First-principles data

KNaNpCl6 [Cm] / MACE-MPA-0 (machine-learned potential) / energy of formation -1.91 eV per atom
FeNi7B4 [Cmm2], +3% shear strain between [001] and [010] / hybrid DFT (HSE06) / theoretical band gap 0.00 eV
VW3S4Se4 [Imm2] / PBEsol+DMFT / largest lasting moment of a d shell in the paramagnet 0.298 μB / largest instantaneous moment of a d shell 1.822 μB / mass enhancement of the quasiparticles 1.169
Ga4TeS3 [Pm], P1 order with 39% unlike pairs / SevenNet-0+D3(BJ) (machine-learned potential) / bulk modulus 27 GPa
Rb2GeSe2O8 [R-3m] / DFT (PBEsol) / elastic Debye temperature 296.8 K
CsCl-type PtZr / TPSS (remark: doubtful: it includes the strain energy of another functional's geometry) / energy of formation -0.91 eV per atom [observed: PtZr (Cmcm): formation enthalpy = -190 kJ/mol]
TiBi2FeO6 [R-3] / vdW-DF-C09 / volume 12.1 Å³ per atom
tetragonal MoB / SCAN+rVV10 / theoretical band gap 0.00 eV [observed: band gap = 0 eV (α, metallic, no gap)]
Pb3P2Se6 [P-3] / SCAN0 / theoretical band gap 2.11 eV
CaHfCl6 [R-3] / SCAN+rVV10 / theoretical smallest direct gap 4.584 eV
MgCo2Pd9 [I4/mmm] / DFT (PBEsol) / volume 14.1 Å³ per atom
WC-type MoC / TPSS / density of states within about 0.2 eV of the Fermi level 0.211 states/eV per atom / mean Fermi velocity 5.539 10⁵ m/s
Cu3AsS2Se2 [Fmm2], +1.6% biaxial strain in the (100) plane / CHGNet 0.3.0 (machine-learned potential) / energy relative to the unstrained cell 1.008 meV/atom / mean in-plane stress, positive in tension 0.429 GPa
B2 CuZr, +3% uniaxial deformation along [111] / DFT (PBEsol) / volume 17.0 Å³ per atom
CoAgSn6 [R-3] / PET-OMat-S (machine-learned potential) (remark: without LO-TO splitting) / top optical phonon 235 cm⁻¹
Fe2TeS6 [P42/mnm] / DFT (PBEsol) / volume 17.8 Å³ per atom